gas-phase reaction SiH2I2 + H2O → SiHI2(OH) + H2
functional: transition-state theory on PBE0-D3(BJ)
remark: not checked against measurements; the barrier from the reactants' complex may be much higher
log10 of the pseudo-first-order rate coefficient (s⁻¹) at 200 °C under 100 Pa of the co-reactant: -11.3
log10 of the pseudo-first-order rate coefficient (s⁻¹) at 300 °C under 100 Pa of the co-reactant: -8.9
log10 of the pseudo-first-order rate coefficient (s⁻¹) at 400 °C under 100 Pa of the co-reactant: -7.1

the gas-phase reaction Sn(acac)2 + H2O → Sn(OH)(acac) + Hacac, acac: acetylacetonato
functional: transition-state theory on r²SCAN-D4//PBE0-D3(BJ)
remark: not checked against measurements; the barrier from the reactants' complex may be much higher
log10 of the pseudo-first-order rate coefficient (s⁻¹) at 200 °C under 100 Pa of the co-reactant: -4.1
log10 of the pseudo-first-order rate coefficient (s⁻¹) at 300 °C under 100 Pa of the co-reactant: -2.9
log10 of the pseudo-first-order rate coefficient (s⁻¹) at 400 °C under 100 Pa of the co-reactant: -2.1

the gas-phase reaction WH6 + H2O → WH5(OH) + H2
functional: transition-state theory on r²SCAN-D4//PBE0-D3(BJ)
remark: not checked against measurements; the reactants first form a complex; the barrier from the reactants' complex may be much higher; at the collision or kT/h limit
log10 of the pseudo-first-order rate coefficient (s⁻¹) at 200 °C under 100 Pa of the co-reactant: 7.0

the gas-phase reaction SiMe3(OMe) + H2O → SiMe3(OH) + MeOH
functional: transition-state theory on ωB97M-V//PBE0-D3(BJ)
remark: not checked against measurements; the barrier from the reactants' complex may be much higher
log10 of the pseudo-first-order rate coefficient (s⁻¹) at 200 °C under 100 Pa of the co-reactant: -11.7
log10 of the pseudo-first-order rate coefficient (s⁻¹) at 300 °C under 100 Pa of the co-reactant: -9.4
log10 of the pseudo-first-order rate coefficient (s⁻¹) at 400 °C under 100 Pa of the co-reactant: -7.7

gas-phase reaction Te(OiPr)2 + H2O → Te(OH)(OiPr) + iPrOH
functional: transition-state theory on PBE0-D3(BJ)
remark: not checked against measurements; the barrier from the reactants' complex may be much higher
log10 of the pseudo-first-order rate coefficient (s⁻¹) at 200 °C under 100 Pa of the co-reactant: -4.0
log10 of the pseudo-first-order rate coefficient (s⁻¹) at 300 °C under 100 Pa of the co-reactant: -2.9
log10 of the pseudo-first-order rate coefficient (s⁻¹) at 400 °C under 100 Pa of the co-reactant: -2.1

gas-phase reaction Sr(iPr-amd)2 + H2O → Sr(OH)(iPr-amd) + HiPr-amd, iPr-amd: N,N'-diisopropylacetamidinato
functional: transition-state theory on ωB97M(2)//PBE0-D3(BJ)
remark: not checked against measurements; the saddle lies below the separated products; the reactants first form a complex; the barrier from the reactants' complex may be much higher
log10 of the pseudo-first-order rate coefficient (s⁻¹) at 200 °C under 100 Pa of the co-reactant: 5.4
log10 of the pseudo-first-order rate coefficient (s⁻¹) at 300 °C under 100 Pa of the co-reactant: 6.2
log10 of the pseudo-first-order rate coefficient (s⁻¹) at 400 °C under 100 Pa of the co-reactant: 6.7

gas-phase reaction Te(OEt)2 + NH3 → Te(NH2)(OEt) + EtOH
functional: transition-state theory on PBE0-D3(BJ)
remark: not checked against measurements; the barrier from the reactants' complex may be much higher
log10 of the pseudo-first-order rate coefficient (s⁻¹) at 200 °C under 100 Pa of the co-reactant: -4.9
log10 of the pseudo-first-order rate coefficient (s⁻¹) at 300 °C under 100 Pa of the co-reactant: -3.6
log10 of the pseudo-first-order rate coefficient (s⁻¹) at 400 °C under 100 Pa of the co-reactant: -2.7

gas-phase reaction SnI4 + H2O → SnI3(OH) + HI
functional: transition-state theory on r²SCAN-D4//PBE0-D3(BJ)
remark: not checked against measurements; the saddle lies below the separated products; the barrier from the reactants' complex may be much higher
log10 of the pseudo-first-order rate coefficient (s⁻¹) at 200 °C under 100 Pa of the co-reactant: -4.8
log10 of the pseudo-first-order rate coefficient (s⁻¹) at 300 °C under 100 Pa of the co-reactant: -3.3
log10 of the pseudo-first-order rate coefficient (s⁻¹) at 400 °C under 100 Pa of the co-reactant: -2.3